Calculated properties

Compound, Symmetry, Case, Functional, Lowest optical phonon at the zone centre (negative if imaginary) [cm⁻¹]
Ni4Zn3Al, I4/mmm, at 7.5 GPa, SevenNet-0 (machine-learned potential), 124.3